Calculated properties

the niobium tin carbide Nb3SnC [Cmcm] (ε_biax = +2% in the (100) plane) was studied in PET-OMat-S (machine-learned potential), where its energy relative to the unstrained cell equals 9.441 meV/atom and its mean in-plane stress, positive in tension equals 3.858 GPa.
Within SevenNet-0 (machine-learned potential), the indium sulfide In3S4 [Fd-3m] (ε_biax = +2% in the (001) plane) is found to have an energy relative to the unstrained cell of 0.647 meV/atom and a mean in-plane stress, positive in tension of 0.190 GPa.
Within CHGNet 0.3.0 (machine-learned potential), the cesium neptunium copper sulfide CsNpCuS3 [Cmcm] (+2% [010] uniaxial strain) is found to have an energy relative to the unstrained cell of 0.601 meV/atom and a uniaxial stress, positive in tension of 0.391 GPa.
Within MACE-MPA-0 (machine-learned potential), Au3Cu7 intermetallic [C2/m] (+1.2% [100] uniaxial strain) is found to have an energy relative to the unstrained cell of 0.633 meV/atom and a uniaxial stress, positive in tension of 1.195 GPa.
the barium tin oxide Ba3Sn2O7 [Cmmm] (-2.4% biaxial strain in (100), no Poisson relaxation) was studied in MACE-MPA-0 (machine-learned potential), where its energy relative to the unstrained cell equals 8.384 meV/atom and its mean in-plane stress, positive in tension equals -3.302 GPa.
beta-zinc pyrovanadate [C2/m] (ε_biax = -3% in the (001) plane) was studied in r2SCAN, where its energy relative to the unstrained cell equals 9.482 meV/atom and its mean in-plane stress, positive in tension equals -4.250 GPa.
Within PET-OMAD-S (machine-learned potential), Lu3Ru2Al intermetallic [P4/mmm] (-3.6% biaxial strain in (001), no Poisson relaxation) is found to have an energy relative to the unstrained cell of 41.81 meV/atom and a mean in-plane stress, positive in tension of -10.51 GPa.
B2 IrAl (+1.5% biaxial strain in (111), no Poisson relaxation) was studied in PET-OMat-S (machine-learned potential), where its energy relative to the unstrained cell equals 9.923 meV/atom and its mean in-plane stress, positive in tension equals 7.420 GPa.
Within PET-OMat-S (machine-learned potential), TiCo4Al3 intermetallic [P4/mmm] (ε_biax = -2.4% in the (110) plane) is found to have an energy relative to the unstrained cell of 14.62 meV/atom and a mean in-plane stress, positive in tension of -8.551 GPa.
the ruthenium cobalt nickel silicide Ru2CoNiSi4 [Cmmm] (ε_biax = +0.5% in the (010) plane) was studied in PBEsol, where its energy relative to the unstrained cell equals 0.442 meV/atom and its mean in-plane stress, positive in tension equals 1.353 GPa.
Within r²SCAN+D3(BJ), C28H16N2 [C2/c] (+3.6% shear strain between [010] and [001]) is found to have an energy relative to the unstrained cell of 0.081 meV/atom and a shear stress of 0.076 GPa.
MoRh3Al2 intermetallic [P4/mmm] (+0.75% [001] uniaxial strain) was studied in MACE-MPA-0 (machine-learned potential), where its energy relative to the unstrained cell equals 0.526 meV/atom and its uniaxial stress, positive in tension equals 1.617 GPa.
Within PET-OMat-S (machine-learned potential), Pt6ZnSb [P4/mmm] (-2.4% biaxial strain in the (001) plane) is found to have an energy relative to the unstrained cell of 13.24 meV/atom and a mean in-plane stress, positive in tension of -5.942 GPa.
Within PET-OMat-S (machine-learned potential), NaPuCO5 [P63/mmc] (+3.6% biaxial strain in the (11-20) plane, other dimensions held) is found to have an energy relative to the unstrained cell of 7.980 meV/atom and a mean in-plane stress, positive in tension of 2.331 GPa.
Nb6InGa [Pm-3] (-1.2% uniaxial strain along [111]) was studied in PET-OMAD-S (machine-learned potential), where its energy relative to the unstrained cell equals 0.500 meV/atom and its uniaxial stress, positive in tension equals -0.830 GPa.
Within r2SCAN, the gold copper bromide AuCuBr6 [R-3] (ε_biax = -1% in the (0001) plane) is found to have an energy relative to the unstrained cell of 0.490 meV/atom and a mean in-plane stress, positive in tension of -0.276 GPa.